First-principles data

RPBE predicts that orthorhombic GaPtSc (space group Pnma, orthorhombic) (remark: not checked against measurements) has a ballistic-limit conductance per cross-sectional area, current crossing the (001) plane of 0.377 ×10¹⁵ S/m², a ballistic-limit conductance per cross-sectional area, current crossing the (100) plane of 0.628 ×10¹⁵ S/m², a ballistic-limit conductance per cross-sectional area, current crossing the (010) plane of 0.517 ×10¹⁵ S/m², a ballistic-limit conductance per cross-sectional area, current crossing the (110) plane of 0.592 ×10¹⁵ S/m², a ballistic-limit conductance per cross-sectional area, current crossing the (101) plane of 0.575 ×10¹⁵ S/m² and a ballistic-limit conductance per cross-sectional area, current crossing the (011) plane of 0.493 ×10¹⁵ S/m².

r2SCAN with HSE06 band edges gives a S dopant on an As site (S_As) in cubic AlGa7As8 (space group F-43m, cubic) (ordered alloy, 16e Wyckoff site, Al1Ga3 coordination, average bond length 2.45 Å, chemical potentials of the pure elements) (remark: not checked against measurements) an energy of defect formation with the Fermi level at the gap centre of -0.24 eV and a most stable charge state with the Fermi level at midgap of 1 e.

transition-state theory with Eckart tunneling on PBE0-D3(BJ)//ωB97X-D3(BJ) gives the gas-phase reaction MoH2Cp2 + Si(OCH3)(OSiH3)3 → MoH2(CH3O)Cp + Si(OSiH3)3(cyclo[CHCHCHCHCH]) (second reactant: a molecular model of a methoxy group; surface modeled: silica) (remark: not checked against measurements) a log10 k at 100 °C (high-pressure limit, k in cm³ molecule⁻¹ s⁻¹) of -47.0, a log10 k at 200 °C (high-pressure limit, k in cm³ molecule⁻¹ s⁻¹) of -40.8, a log10 k at 300 °C (high-pressure limit, k in cm³ molecule⁻¹ s⁻¹) of -36.7 and a log10 k at 400 °C (high-pressure limit, k in cm³ molecule⁻¹ s⁻¹) of -33.8.

rev-vdW-DF2//r2SCAN+rVV10 gives Ge(100)-(2×1) with one SH and one H on each dimer (SH all on the same side of the row) and adsorbed ZrCl4 (molecular adsorbate, areal density 0.78 nm⁻²) (remark: not checked against measurements) an adsorbate binding energy Eb (more negative = stronger binding) of -0.79 eV.